{"compound": "alpha-Ga2O3", "space_group": "R-3c", "system": "Mg substitutional on Ga, charge state +1, free-carrier scattering neglected, defect concentration 1 × 10²⁰ cm⁻³, directionally averaged", "method": "HSE06 (partly with r2SCAN force constants) + T-matrix and Boltzmann transport", "remark": "the same calculation in r2SCAN missed its lab check on dopants that give free carriers; the defect's scattering is probably a little low", "reduction of the lattice thermal conductivity at 300 K [%]": 14, "added thermal resistivity at 300 K [m K/kW]": 11}
{"compound": "reaction SiH3CH3* → CH3* + SiH3* on Si-terminated PtSi(011) (axes b < a < c) precovered with 3.8 CH3 per nm²", "system": "slab area 1.58 × 10⁻¹⁴ cm² per cell", "method": "r2SCAN+rVV10//rev-vdW-DF2", "remark": "the same calculation in rev-vdW-DF2 missed its lab check on clean surfaces' barriers; it binds differently on the clean surface", "energy of the transition state less that on the clean surface, both relative to the gas [eV]": 0.07}
{"compound": "magnesium zinc selenide (MgZn7Se8)", "space_group": "F-43m", "system": "Cd substitutional on Mg, ordered alloy", "method": "r2SCAN with HSE06 band edges", "only stable charge [e]": 0.00}
{"compound": "adsorbate-free Pd(111)", "system": "C atom (in CO; bonded to O, and to 3 Pd of the surface) of the adsorbed product of the step CoCp(CO)2 → Co(C5H5)(CO)* + CO*, surface coverage 0.95 nm⁻²", "method": "RPBE ΔSCF on r2SCAN+rVV10 geometries", "remark": "not checked against measurements; may be in another magnetic state; the product may have lower forms", "core-level C 1s binding-energy shift (relative to C bonded to O and Co in gaseous CoCp(CO)2, after adding the adsorbate-free surface's work function) [eV]": -1.93}
{"compound": "gallium aluminum phosphide (Ga3AlP4)", "space_group": "P-43m", "system": "B substitutional on P, ordered alloy", "method": "HSE06", "remark": "not converged with the cell's size", "transition level above valence band (0/-1) [eV]": 0.19, "transition level below conduction band (0/-1) [eV]": 2.10}
{"compound": "LiF(100)", "system": "ligand transfer F* + TaCl5 → Cl* + TaFCl4, which hands Cl to a top Li atom (originally bonded to 5 F), periodic surface cell, 1.18 nm² in area", "method": "ωB97M-V//r2SCAN+rVV10", "remark": "r2SCAN+rVV10 missed its lab check on barriers; a higher saddle may lie on the way; a lower path may exist; the saddle may be that of another motion", "activation barrier (from the adsorbed state) [eV]": 0.84, "transition-state energy (relative to the separated reactants) [eV]": -0.57, "reverse barrier (from the adsorbed products) [eV]": 0.68, "overall barrier (largest rise from any state to a later one, desorption included) [eV]": 1.34}
{"compound": "decomposition of surface-bound O2 to 2 surface-bound oxygen atoms on the Ir(100) facet", "method": "RPBE//rev-vdW-DF2", "remark": "it probably has a faster way to split", "activation barrier from the adsorbed reactant [eV]": 0.08, "energy of the transition state relative to the gas-phase reactant [eV]": -1.24}
{"compound": "fluorite CaF2", "system": "Pt hopping between interstitial positions, path: the lowest for long-range travel, charge 0", "method": "r2SCAN", "remark": "a rival form or path lies close; it may have changed its form; not checked against measurements", "migration barrier at -2% biaxial strain in the (001) plane in the most favourable orientation [eV]": 0.771}
{"compound": "glassy ZrSiO4", "system": "reaction Si-O + H2 → Si-H + H-O of one molecule with one Si-O bond, at one 1.67 Å bond picked for a low product, with the attacked Si bonded to 4 O, and the leaving O to 1 Si and 2 Zr at angles of 98° and 105° to the bond, in the product", "method": "r2SCAN+rVV10", "remark": "a learned potential made the glass", "Bader charge of the attacked Si [e]": 3.08, "Bader charge of the leaving O [e]": -1.32, "Bader charge of the molecule's attacking H [e]": -0.65, "Bader charge of the transferred H [e]": 0.65}
{"compound": "CuAu-I ordered As2GaIn", "space_group": "P-4m2", "system": "Sn substitutional on In adjacent to an As-site vacancy, 0 charge state, (001) monolayer superlattice of In and Ga planes approximating the largely random alloy", "method": "r2SCAN", "Bader charge of As (one atom 4.9 Å from the defect's centre) [e]": -0.68, "Bader charge of As (one atom 5.0 Å from the defect's centre) [e]": -0.69, "Bader charge of As (one atom 5.1 Å from the defect's centre) [e]": -0.69, "Bader charge of In (one atom 5.2 Å from the defect's centre) [e]": 0.69, "Bader charge of Ga (one atom 5.9 Å from the defect's centre) [e]": 0.67}
{"compound": "bare anatase TiO2(101)", "system": "C atom (in C8H24N4Ta; bonded to 3 H and N; C-N 1.45 Å; one of 2 alike) of the adsorbed product of the step Ta(NMe2)5 → Ta(NMe2)4* + NMe2*, coverage 0.86 per nm²", "method": "r2SCAN+rVV10", "remark": "the product may have lower forms", "shortest bond length C-H [Å]": 1.08, "longest bond length C-H [Å]": 1.10, "height above the adsorbate-free surface's top heavy atom [Å]": 4.2}
{"compound": "Cd-doped InSb (F-43m, 2.3×10²⁰ cm⁻³, 1.56% of In sites substituted)", "system": "non-SOC calculation, ordered array of charge-neutral dopants, undoped r2SCAN+rVV10 cell parameters", "method": "LAK on r2SCAN geometries", "remark": "the same calculation in HSE06 missed its lab check", "theoretical change in the band gap on doping (between the host-like band edges) [eV]": -0.010}
{"compound": "the reaction SiH3I* → SiH2I* + H* on Ni/Si-terminated NiSi(010) (axes b < a < c)", "method": "RPBE//rev-vdW-DF2", "remark": "not checked against measurements", "reaction energy (each species adsorbed separately) [eV]": -0.52}
{"compound": "O3≡Si• dangling bond near the SiO2/Si0.5Ge0.5(001) interface, with the Si0.5Ge0.5 pseudomorphically strained to Si", "system": "3.6 Å into the amorphous SiO2 from interface 2, total charge 0, reaction: Si-H + H′2 → Si-H′ + HH′", "method": "r2SCAN+rVV10", "remark": "one path at one site in one model; an end point may not be fully relaxed; the path dips below its end; the same calculation in HSE06 missed its lab check", "energy of the final state relative to the neutral passivated site alone and H2 in the gas [eV]": -0.03}
{"compound": "gas-phase ligand exchange Mo(N(CH3)2)4 + AlCl3 → Mo(N(CH3)2)3Cl + Al(N(CH3)2)Cl2", "method": "PW6B95-D3(BJ)//ωB97X-D3(BJ)", "remark": "not checked against measurements", "reaction enthalpy at 298 K [kJ/mol]": -17.7}
{"compound": "amorphous oxide of In and Zn in the atomic ratio 1:1", "system": "In atom (bonded to 5 O; to 4 O without the defect; 2.76 Å from the defect) at interstitial H (charge -1; as a hydroxyl; nearest metals Zn at 2.3 Å, Zn at 2.5 Å, In at 2.8 Å, Zn at 3.3 Å and In at 3.3 Å)", "method": "r2SCAN", "remark": "such values missed their lab check, which had only other elements; a learned potential made the glass; it may ionize in a larger cell; metals trap two of the electrons, and in HSE06 such forms are almost never as stable as charge +1", "quadrupole coupling C_Q of ¹¹⁵In [MHz]": 219, "field-gradient asymmetry η": 0.72}
{"compound": "gas-phase dissociative ionization e⁻ + GeCl2(PMe3) → GeCl(PMe3)⁺ + Cl + 2 e⁻", "method": "CCSD(T)//ωB97X-D3(BJ)", "remark": "not checked against measurements", "thermochemical threshold energy at 0 K [eV]": 10.03}
{"compound": "third intermediate, H3PO4(aq) cleavage of Al-P in Al(OH)2(H2O)-PH2 (cluster model of AlP)", "system": "3 further explicit waters, etchant at 1 mol/L, a path on which the metal first binds the new group; at this point: with the bond whole and a new group other than water on the metal", "method": "ωB97M-V/SMD//B3LYP-D4", "Al-P Wiberg bond order (bond to the leaving group)": 0.36, "intrinsic atomic orbital charge on the central Al [e]": 1.38, "intrinsic atomic orbital charge on the leaving P [e]": 0.19}
{"compound": "H adsorbed as a single atom on NiAl(110) with Al/Ni termination and 5.3 Al(CH3) units per nm² preadsorbed", "system": "slab area 0.94 × 10⁻¹⁴ cm² per cell", "method": "rev-vdW-DF2", "remark": "this method missed its lab check on clean surfaces", "formation energy (against H2(g)) [eV]": -0.18, "change in adsorption energy from the clean surface (positive if weaker) [eV]": 0.12}
{"compound": "La-substituted InGaZnO4 (R3m, 11.1% of the Zn sublattice, 1.4×10²¹ cm⁻³)", "system": "layered Ga/Zn ordering, periodically repeated neutral impurities, r2SCAN lattice of the pure host crystal, spin-orbit coupling not included", "method": "r2SCAN", "remark": "not checked against measurements", "Fermi level above the conduction band edge [eV]": 1.297}
{"compound": "cubic CdTe", "system": "Sn substitutional on Cd, charge +2, atom: Cd with 4 Te at 2.81 to 2.96 Å, 4.7 Å from the defect", "method": "r2SCAN ΔSCF", "remark": "such values missed their lab check, which had only other elements", "core-level Cd 3d binding-energy shift (relative to the perfect crystal) [eV]": 0.57, "initial-state part of the Cd 3d shift (relative to the perfect crystal) [eV]": 0.58, "final-state (screening) part of the Cd 3d shift (relative to the perfect crystal) [eV]": -0.01}
{"compound": "reaction Co(CH3C(O)CC(CH3)O)(acac)2* → Co(acac)2* + CH3C(O)CC(CH3)O* on Co/Si-terminated CoSi2(110)", "system": "acac: acetylacetonate", "method": "r2SCAN+rVV10//rev-vdW-DF2", "remark": "the same calculation in rev-vdW-DF2 missed its lab check; the barrier may be too low, as DFT didn't follow the whole path; the saddle is mainly another motion than the bond's breaking", "activation barrier from the adsorbed reactant [eV]": 0.15}
{"compound": "bare (001) surface of monoclinic WO3", "system": "ligand transfer O* + SO2Cl2 → O-SO2Cl* + Cl*, which hands Cl to a top W atom (originally bonded to 5 O), periodic surface cell, 1.08 nm² in area", "method": "r2SCAN+rVV10", "length of the new Cl-W bond in the product [Å]": 2.39, "length of the new S-O bond in the product [Å]": 1.53}
{"compound": "osmium silicide (OsSi)", "space_group": "Pm-3m", "system": "freestanding 3.09-nm-thick (100)-oriented thin film, 21 atomic planes thick, silicon outermost on each side", "method": "r2SCAN", "remark": "magnetic here, unlike the bulk, perhaps spuriously; functionals differ widely on its moments; another spin state competes", "density of states at the Fermi level [states/(eV atom)]": 0.220}